DFT results

Zn₄B₆O₁₃ in No. 217, holes in the valence band
functional: r2SCAN + spin-orbit coupling
thermopower S with 1e+18 carriers/cm³ at 300 K: 791 uV/K
thermopower S with 1e+19 carriers/cm³ at 300 K: 593 uV/K
thermopower S with 1e+20 carriers/cm³ at 300 K: 395 uV/K
thermopower S with 1e+21 carriers/cm³ at 300 K: 197 uV/K